Computed values

Task: estimate the r2SCAN+rVV10 result for the reaction SiH(NMe2)3 → Si(NMe2)3* + H* (SiH(NMe2)3 = tris(dimethylamino)silane) at a full inhibitor layer of butanethiol (bound by BuSH → C4H9S* + ½ H2; 6.1 per nm²), less one molecule per cell, on clean (110) surface of tungsten (1.48 nm² surface unit cell) (remark: not checked against measurements; from a constrained structure, not a true saddle; the inhibitors move aside, over an unknown barrier; the reference layer relaxed to a lower form).
Answer: ΔETS (vs. separated reactants) 3.38 eV and barrier height measured from the adsorbed state 3.91 eV

Task: estimate the rev-vdW-DF2//r2SCAN+rVV10 result for the reaction O-H* + Hf(NMe2)4 → O-Hf(NMe2)3* + HNMe2 (Hf(NMe2)4 = tetrakis(dimethylamido)hafnium) at a full inhibitor layer of butyl(dimethylamino)dimethylsilane (bound by SiMe2(nBu)(NMe2) + H* → SiC6H15* + C2H7N; 2.5 per nm²) on amorphous HfO2 with 6.7 OH per nm² (1.19 nm² cell) (remark: not checked against measurements; a surface atom is drawn up, over an unknown barrier; an unconfirmed saddle; one patch of a glass that a learned potential made).
Answer: ΔETS (vs. separated reactants) 2.19 eV, barrier height measured from the adsorbed state 2.89 eV and increase in TS energy caused by the inhibitor, relative to the uninhibited surface, each at its best site 3.86 eV

Task: estimate the optB88-vdW//r2SCAN+rVV10 result for the reaction Ta(NtBu)(NMe2)3 → Ta(NtBu)(NMe2)2* + NMe2* (Ta(NtBu)(NMe2)3 = (tert-butylimido)tris(dimethylamido)tantalum) at a full inhibitor layer of butanethiol (bound by BuSH → C4H9S* + ½ H2; 5.7 per nm²) on bare Ru(0001) (1.57 nm² cell) (remark: not checked against measurements; a surface atom is drawn up, over an unknown barrier; from a constrained structure, not a true saddle).
Answer: ΔETS (vs. separated reactants) 6.23 eV, barrier height measured from the adsorbed state 7.21 eV and increase in TS energy caused by the inhibitor, relative to the uninhibited surface, each at its best site 9.16 eV

Q: What does r2SCAN+rVV10 give for the reaction HfCl4 → HfCl3* + Cl* at a full inhibitor layer of (dimethylamino)trimethylsilane (bound by SiMe3(NMe2) + H* → SiC3H9* + C2H7N; 2.8 per nm²) on wz-CoO(0001) with 5.7 bridging OH nm⁻², as a model of the native oxide on cobalt (1.40 nm² surface unit cell) (remark: not checked against measurements)?
A: The ΔETS (vs. separated reactants) is 1.08 eV, the barrier height measured from the adsorbed state is 1.42 eV and the increase in TS energy caused by the inhibitor, relative to the uninhibited surface, each at its best site is 3.84 eV.

Task: estimate the ωB97M-V//r2SCAN+rVV10 result for the reaction N-H* + Mo(PhEt)2 → N-Mo(PhEt)(PhEt·H)* (Mo(PhEt)2 = bis(ethylbenzene)molybdenum) on F/NH-terminated amorphous Si3N4 (4.3 F nm⁻², 4.3 NH nm⁻²) (1.16 nm² surface unit cell) (remark: r2SCAN+rVV10 missed its lab check on barriers; a lower path may exist; a structure isn't fully relaxed; its edge-sharing tetrahedra may be unusually reactive; one patch of a glass that a learned potential made; the slab has a lower form).
Answer: ΔETS (vs. separated reactants) 1.26 eV

Q: What does r2SCAN+rVV10 give for the reaction O-[C10H23Si]* + HfCp(NMe2)3 → O-Hf(C5H5)(NMe2)2* + [C10H23Si]NMe2 (HfCp(NMe2)3 = (cyclopentadienyl)tris(dimethylamido)hafnium) at a full inhibitor layer of (dimethylamino)dimethyl(octyl)silane (bound by SiMe2(nOct)(NMe2) + H* → SiC10H23* + C2H7N; 2.8 per nm²) on non-crystalline SiO2 with 4.1 surface OH groups per square nanometer (1.45 nm² surface unit cell) (remark: not checked against measurements; a higher saddle may lie on the way; an unconfirmed saddle; one patch of a glass that a learned potential made; the slab has a lower form)?
A: The ΔETS (vs. separated reactants) is 2.45 eV and the barrier height measured from the adsorbed state is 3.52 eV.

Task: estimate the optB88-vdW//r2SCAN+rVV10 result for the reaction HfCl4 → HfCl3* + Cl* at a full inhibitor layer of benzoic acid (bound by PhCOOH → C7H5O2* + ½ H2; 5.4 per nm²), less one molecule per cell, on clean (111) surface of copper (1.48 nm² surface unit cell) (remark: not checked against measurements; the inhibitors move aside, over an unknown barrier; the top may be a constrained point on the way into the layer).
Answer: ΔETS (vs. separated reactants) 0.92 eV and increase in TS energy caused by the inhibitor, relative to the uninhibited surface, each at its best site 1.63 eV

Task: estimate the r2SCAN+rVV10 result for the reaction O-H* + InCp → O-In* + CpH (InCp = (cyclopentadienyl)indium) at a full inhibitor layer of aniline (bound by aniline + OH* → C6H6N* + H2O; 4.5 per nm²), less one molecule per cell, on non-crystalline Al2O3 with 7.2 surface OH groups per square nanometer (1.11 nm² surface unit cell) (remark: not checked against measurements; one patch of a glass that a learned potential made; the slab has a lower form).
Answer: ΔETS (vs. separated reactants) 0.55 eV, barrier height measured from the adsorbed state 1.00 eV, increase in TS energy caused by the inhibitor, relative to the uninhibited surface, each at its best site 0.69 eV, E(adsorbed products) − E(separated reactants) -0.75 eV and ΔE, separated reactants → separated products -0.35 eV

Task: estimate the RPBE//r2SCAN+rVV10 result for the reaction C4H9S* + H2 → BuSH + H* at a full inhibitor layer of butanethiol (bound by BuSH → C4H9S* + ½ H2; 5.9 per nm²) on clean (110) surface of molybdenum (1.54 nm² surface unit cell) (remark: r2SCAN+rVV10 missed its lab check on layers' densities and losses; a higher saddle may lie on the way).
Answer: ΔETS (vs. separated reactants) 1.08 eV

Task: estimate the optB88-vdW//r2SCAN+rVV10 result for the reaction MoOCl4 → MoOCl3* + Cl* at a full inhibitor layer of 3-hexyne (bound by hexyne → C6H9* + ½ H2; 2.8 per nm²), less one molecule per cell, on bare TiN(100) (1.78 nm² cell) (remark: not checked against measurements; its electronic state is in doubt).
Answer: ΔETS (vs. separated reactants) -4.16 eV, barrier height measured from the adsorbed state 0.54 eV, increase in TS energy caused by the inhibitor, relative to the uninhibited surface, each at its best site 0.61 eV and E(adsorbed products) − E(separated reactants) -4.34 eV

Q: What does r2SCAN+rVV10 give for the reaction Hf(NMe2)4 → C8H23HfN4* + H* (by C-H scission, on the surface's metal atoms; Hf(NMe2)4 = tetrakis(dimethylamido)hafnium) at a full inhibitor layer of (dimethylamino)trimethylsilane (bound by SiMe3(NMe2) → SiC5H14N* + ½ H2; 1.9 per nm²), less one molecule per cell, on bare TaN(100) (cubic, distorted) (1.54 nm² surface unit cell) (remark: not checked against measurements; the ideal slab's distortion is peculiar to this cell)?
A: The ΔETS (vs. separated reactants) is -0.49 eV, the barrier height measured from the adsorbed state is 1.22 eV and the increase in TS energy caused by the inhibitor, relative to the uninhibited surface, each at its best site is 2.93 eV.

Q: What does rev-vdW-DF2//r2SCAN+rVV10 give for the reaction O-[C3H9Si]* + Ru(EtCp)2 → O-Ru(EtCp)* + [C3H9Si]EtCp (Ru(EtCp)2 = bis(ethylcyclopentadienyl)ruthenium) at a full inhibitor layer of (dimethylamino)trimethylsilane (bound by SiMe3(NMe2) + H* → SiC3H9* + C2H7N; 2.3 per nm²) on hydroxylated rutile SnO2(110), with 4.7 terminal OH and 4.7 bridging OH per nm² (1.29 nm² surface unit cell) (remark: not checked against measurements; from a constrained structure, not a true saddle; sensitive to the slab's thickness)?
A: The ΔETS (vs. separated reactants) is 5.25 eV and the barrier height measured from the adsorbed state is 5.72 eV.

Q: What does rev-vdW-DF2//r2SCAN+rVV10 give for the reaction [C4H7O]* + MoO2Cl2 → Cl* + [C4H7O]MoO2Cl* at a full inhibitor layer of butanal (bound by butanal → C4H7O* + ½ H2; 6.1 per nm²), less one molecule per cell, on clean (0001) surface of cobalt (1.47 nm² surface unit cell) (remark: not checked against measurements; the reference layer relaxed to a lower form; the top may be a constrained point on the way into the layer)?
A: The ΔETS (vs. separated reactants) is -0.22 eV.

Task: estimate the rev-vdW-DF2//r2SCAN+rVV10 result for the reaction O-H* + HfCl4 → O-HfCl3* + HCl at a full inhibitor layer of butylphosphonic acid (bound by BuPO3H2 + OH* → PC4H10O3* + H2O; 1.4 per nm²) on OH-terminated a-WO3 (4.1 OH/nm²) as a model for tungsten native oxide (1.46 nm² surface unit cell) (remark: not checked against measurements; one patch of a glass that a learned potential made).
Answer: ΔETS (vs. separated reactants) -0.20 eV, barrier height measured from the adsorbed state 0.76 eV, increase in TS energy caused by the inhibitor, relative to the uninhibited surface, each at its best site 0.41 eV, E(adsorbed products) − E(separated reactants) -0.87 eV and ΔE, separated reactants → separated products -0.54 eV

Task: estimate the HSE06-D3(BJ)//r2SCAN+rVV10 result for the reaction MoO2Cl2 → MoO2Cl* + Cl* at a full inhibitor layer of aniline (bound by aniline + OH* → C6H6N* + H2O; 3.3 per nm²), less one molecule per cell, on hydroxylated hexagonal La2O3(0001), with 10.0 OH per nm² (1.20 nm² cell) (remark: not checked against measurements; from a constrained structure, not a true saddle; the slab has a lower form; the surface has many forms, and lower ones may exist).
Answer: ΔETS (vs. separated reactants) -1.48 eV, barrier height measured from the adsorbed state 0.24 eV and increase in TS energy caused by the inhibitor, relative to the uninhibited surface, each at its best site 1.75 eV